| Formula | Case | Theory | Remark | Lowest removal energy found among the sites, with any ligands supplied by the surface [eV] |
|---|---|---|---|---|
| initially clean m-HfO$_2$($\bar{1}$11) with an adsorbed HBr density of 1.5 × 10¹⁴ cm⁻² | removal of one surface atom as H2O(g), 1.31 nm² surface cell | r²SCAN+rVV10 | not checked against measurements; an upper bound | 2.85 |
| silicon (100) surface, initially bare with p(2×2) buckled dimers, with 6.8 × 10¹⁴ Cl atoms/cm² adsorbed | removal of one surface atom as SiCl4(g), 1.18 nm² surface cell | r²SCAN+rVV10 | not checked against measurements; an upper bound | 5.93 |
| initially bare diamond(100), with symmetric dimers (2×1), after adsorbing 4.0 O per nm² | removal of one surface atom as CO(g), 1.01 nm² cell | HSE06//r²SCAN+rVV10 | not checked against measurements; a rebuilt layer, which a real surface needn't reach; an upper bound; r2SCAN+rVV10's magnetism here may be an artefact | 2.32 |
| H-covered Al(110) at a coverage of 13.3 H atoms/nm², starting from the clean surface | removal of one surface atom as AlH(g), 0.90 nm² surface cell | r²SCAN+rVV10 | not checked against measurements; a rebuilt layer, which a real surface needn't reach; an upper bound | 3.40 |
| initially bare amorphous Al$_2$O$_3$ surface at an adsorbed HF coverage of 7.2 nm⁻² | removal of one surface atom as H2O(g), 1.11 nm² surface cell | HSE06//r²SCAN+rVV10 | not checked against measurements; a rebuilt layer, which a real surface needn't reach; an upper bound; one patch of a glass that a learned potential made | 1.73 |
| previously adsorbate-free (111) face of bixbyite-structure In$_2$O$_3$ carrying 10.1 hydrogen adatoms per square nanometer | removal of one surface atom as H2O(g), 1.78 nm² surface cell | RPBE//r²SCAN+rVV10 | not checked against measurements; a rebuilt layer, which a real surface needn't reach; an upper bound; electrons probably enter the slab's conduction band, so it's sensitive to the cell and method | 0.23 |
| I-covered Cu(111) at a coverage of 4.6 I atoms/nm², starting from the clean surface | removal of one surface atom as Cu(g), 0.66 nm² surface cell | RPBE//r²SCAN+rVV10 | not checked against measurements; an upper bound | 3.40 |
| Mo(110)-(2×1)-O (0.5 ML, threefold hollow sites) after adsorption of 7.2 Cl atoms/nm² | removal of one surface atom as Mo(g), 1.12 nm² surface cell | RPBE//r²SCAN+rVV10 | not checked against measurements; a rebuilt layer, which a real surface needn't reach; an upper bound | 5.77 |